formula, symmetry, system, method, remark, net spin magnetisation per cell [μB], largest local magnetic moment (spin contribution) [μB]
trigonal Al2GaAs3, P3m1, "neutral Vac_As defect (next to 3 Al and 1 Ga), 24 atoms/cell", DFT-PBEsol, "doubtful: the moment doesn't fit the electron count, so bands are partly filled on this k-mesh", 0.777, 0.045
monoclinic Mg2GeSiN4, Pc, "neutral Vac_N defect (site 3 of 4), 32 atoms/cell", revTPSS, -, 1, 0.145
Cu2O, Pn-3m, "neutral H interstitial, 24-atom cell", DFT-PBEsol, "doubtful: the moment doesn't fit the electron count, so bands are partly filled on this k-mesh", 0.576, 0.114
tetragonal Pt2Ti2GeSi, P-4m2, "As_Ge defect, substitution level 1/4", DFT-PBE, doubtful, 0.198, 0.028
tetragonal TlRbO, P4/nmm, "Cl_O defect, substitution level 1/8", DFT-PBEsol, "doubtful: the moment doesn't fit the electron count, so bands are partly filled on this k-mesh", 0.552, 0.034
2H-molybdenum ditelluride, -, "neutral Te_i defect, 24 atoms/cell", rev-vdW-DF2, doubtful, 0.182, 0.034
orthorhombic Al3ScN4, Pmm2, "neutral Vac_N defect (next to 2 Al and 2 Sc), 32 atoms/cell", DFT-PBE, -, 0.999, 0.148
trigonal Zn2CdO3, P3m1, "neutral Vac_Cd defect, 24 atoms/cell", DFT-PBE, -, 1.97, 0.356